Simulation summary

Calculations on a Si dangling bond bonded to two Si atoms and one Ge atom near the SiO<sub>2</sub>/strained Si<sub>0.75</sub>Ge<sub>0.25</sub>(110) interface, Si<sub>0.75</sub>Ge<sub>0.25</sub> at the in-plane lattice constant of Si (0.8 Å into the Si0.75Ge0.25 from interface 2, total charge +1, reaction: Si-H + H on an anion → bare Si + H2) with DFT-HSE06 (remark: one path at one site in one model; the H2 is bound to the site; the reactants have a lower arrangement; this method missed its lab check) yield an energy of the initial state relative to the neutral dangling bond alone, H2 in the gas and a hole at the valence edge of Si0.75Ge0.25 of -0.22 eV.